Crystal	Symmetry	System	Theory	Remark	Result
CaRh4P3	P4/mmm, tetragonal	-	TM	-	average DOS within approximately ±0.4 eV of the Fermi level 0.374 states/eV per atom
ErPtSb	F-43m, cubic	neutral Sb vacancy defect, 24 atoms per supercell	HSE12s	-	largest single-site spin moment (m_max) 3.035 μB
Ca3Ni2Zn2Sb4	P-3m1	Al substituting for Zn, 1 in 6	HSE	-	average DOS within approximately ±0.4 eV of the Fermi level 0.359 states/eV per atom
SrPdAgGe2	I-4m2, tetragonal	-	HSE12s	-	average DOS within approximately ±0.4 eV of the Fermi level 0.360 states/eV per atom
Ba3SrCa2Tc2O12	P-4, tetragonal	-	HSE12s+SOC	doubtful: the run may have ended in a false, metastable or unconverged electronic or spin state	average DOS within approximately ±0.4 eV of the Fermi level 0.263 states/eV per atom
Mg5CdS6	C2/m, monoclinic	(010) surface plane, d_slab = 5.5 Å	SevenNet-l3i5 (machine-learned potential)	-	surface formation energy 0.98 J/m2
Sr3Lu4O9	R3	Zr substituting for Lu (site 3 of 4), 1 in 8	r²SCAN	-	total spin magnetic moment of the cell 1 μB; largest single-site spin moment (m_max) 0.063 μB
CoPt3Cu2	Pmm2	-	GGA-PBEsol	-	frequency of the lowest Γ-point optical mode (negative values denote imaginary frequencies) 68.00 cm-1
ordered CaSe0.8Te0.2	I4/m, tetragonal	(001) surface plane, d_slab = 6.0 Å	PBEsol+D3	-	conduction band minimum below the vacuum level 2.34 eV
MgIr2Sn2	-	(10-10)-cut slab, about 12 Å thick, orientation given in the ordered crystal's axes, with ruthenium in place of the outermost iridium	HSE	-	average DOS within approximately ±0.2 eV of the Fermi level 0.373 states/eV per atom
Nb12Fe2PdRu	Fm-3, cubic	-	SevenNet-l3i5 (machine-learned potential)	-	average volume per atom 17.2 Å3/atom
InSeF	C2/m, monoclinic	nanosheet, 2-layer-thick film	r²SCAN+rVV10	-	conduction band minimum below the vacuum level 4.36 eV
Pb4CdS5	I4/m, tetragonal	(001) surface plane, d_slab = 8.8 Å	HISS	-	computed bandgap energy 2.04 eV
AgCuIn2Se2Te2	C2, monoclinic	-	HSE12	-	computed minimum direct band gap 1.120 eV
HfZrMoN3	P63mc, hexagonal	Sn incorporated on the Mo sublattice, 1 in every 8 substituted	vdW-DF	doubtful: it includes the strain energy of another functional's geometry	substitution energy 3.32 eV
SrCu4As2	P42/mnm, tetragonal	Zn incorporated on the Cu sublattice, 1 in every 16 substituted	r²SCAN+D3(BJ)	-	substitution energy -0.01 eV